First-principles data

Au2AgZn, film with its surfaces parallel to the (110) planes, ≈10 Å thick, Ag → In substitution at the outermost Ag sites; PBEsol (remark: doubtful); density of states within about 0.2 eV of the Fermi level: 0.323 states/eV per atom
Cu2PtC6N8H6 (space group P-3m1), neutral H vacancy, 69-atom cell, from the pure elements; rVV10; formation energy: 1.95 eV
Ga4Al2N3As2P (space group R3); HSE06 (remark: doubtful: it includes the strain energy of another functional's geometry); energy of mixing from Ga4Al2N3P3 and Ga4Al2N3As3 in the R3 structure: 2.232 meV/atom
Ir4Al (space group I4/m), (101) surface, 9.7 Å film; r²SCAN; mean distance to the nearest neighbour: 2.566 Å; distance between the film's outermost nuclei: 8.728 Å; shortest distance between two atoms: 2.449 Å